- (110)-oriented cubic sodium strontium arsenide NaSrAs surface (space group F-43m, no. 216), film thickness 12.6 Å: HSE calculated minimum direct band gap 1.516 eV
- GeSi2 (space group Pmna): r²SCAN a-axis lattice constant 3.900 Å, lattice constant b 11.71 Å, lattice constant c 5.501 Å
- (10-11)-oriented rhombohedral Ru-Pt compound RuPt surface (space group R-3m, no. 166), film thickness 9.3 Å: HSE (remark: doubtful: it includes the strain energy of another functional's geometry) E_surf 2.41 J/m2
- rhombohedral indium aluminum nitride In2Al3N5 (space group R3m, no. 160): HSE calculated widest band gap in the vicinity of the Fermi level 2.118 eV, calculated gap between the highest occupied and lowest unoccupied levels 2.118 eV
- rhombohedral palladium nickel fluoride PdNiF2 (space group R-3m, no. 166): GGA-PBEsol volume per atom 12.4 Å3/atom
- monoclinic YSc3GeBiTe2 (space group Pm, no. 6): PET-MAD-S 1.6 (machine-learned potential) enthalpy of formation -1.22 eV atom⁻¹
- orthorhombic Pd-Cu compound PdCu5 (space group Cmmm, no. 65), Pd-site Zn, with 25% zinc: LDA density of states within about 0.4 eV of the Fermi energy 0.296 states/eV per atom
- cubic scandium nickel antimonide ScNi2Sb (space group Fm-3m, no. 225), Sb-site Ga, 1-in-8 replacement: GGA-PBEsol a-axis lattice constant 6.147 Å, average nearest-neighbor distance at the 8-coordinate dopant site 2.571 Å, volume change per atom -1.146 %
- tetragonal Zr-Ru-Pd compound Zr4RuPd (space group P4/mmm, no. 123): GGA-PBEsol density of states within about 0.4 eV of the Fermi energy 0.805 states/eV per atom
- tetragonal Mg-Pt-Al compound MgPt9Al2 (space group P4/mmm, no. 123), neutral Al vacancy, periodic cell with 48 atoms: r²SCAN density of states within about 0.4 eV of the Fermi energy 0.666 states/eV per atom
- monoclinic Co-Pd-Pt-Mn compound Co4Pd2PtMn2 (space group C2/m, no. 12): SevenNet-l3i5 (machine-learned potential) volume per atom 13.1 Å3/atom
- Mg2AgInSe4 (space group Cm), (010) surface, 6.4 Å film: r2SCAN+rVV10 conduction band minimum below the vacuum level 4.17 eV
- Sr2RuGaN (space group P4/mmm), neutral N-on-Ga antisite, 30-atom cell: r²SCAN density of states within about 0.4 eV of the Fermi energy 0.499 states/eV per atom
- monoclinic magnesium cadmium zinc selenide Mg2Cd3ZnSe6 (space group Cm, no. 8), neutral interstitial Mg, periodic cell with 36 atoms: GGA-PBEsol calculated widest band gap in the vicinity of the Fermi level 0.416 eV, calculated gap between the highest occupied and lowest unoccupied levels 0.000 eV
- (100)-oriented monoclinic Nb-Al compound Nb3Al8 surface (space group C2/m, no. 12), film thickness 4.6 Å: vdW-DF2 work function Φ 3.83 eV
- tetragonal Al2ZnSiAs4 (space group I-42m, no. 121): HSE calculated Eg 1.96 eV
- GeSi12C (space group R3m), Ga substituting for Ge, 1 in 4: r²SCAN energy of substitution 0.52 eV
- hexagonal barium copper phosphide Ba2Cu6P3 (space group P-62m, no. 189), Ba-site Sr, 1-in-6 replacement: GGA-PBEsol energy of substitution 0.11 eV
- LiSrP (space group P-6m2), Lu substituting for Sr, 1 in 8: GGA-PBEsol (remark: doubtful) energy of substitution 0.53 eV
- rhombohedral La-Pt compound La3Pt2 (space group R-3, no. 148): r2SCAN+D3(BJ)-ATM density of states within about 0.4 eV of the Fermi energy 0.910 states/eV per atom
- (100)-oriented tetragonal scandium titanium platinum nitride ScTi2PtN surface (space group I4/mcm, no. 140), film thickness 8.5 Å: HISS work function Φ 3.05 eV
- orthorhombic Ga3NAs2 (space group C222_1, no. 20), Ga-site Ge (next to 2 N), 1-in-12 replacement: PBEsol+D3(BJ) (remark: doubtful: it includes the strain energy of another functional's geometry) energy of substitution 1.25 eV
- (110)-oriented orthorhombic SnWS3Se surface (space group Imm2, no. 44), film thickness 5.1 Å: mBEEF (remark: doubtful: it includes the strain energy of another functional's geometry) E_surf 0.16 J/m2
- V6WO12 (space group R-3), (10-11) surface, 11.2 Å film: r²SCAN magnetization M 0.63 μB per atom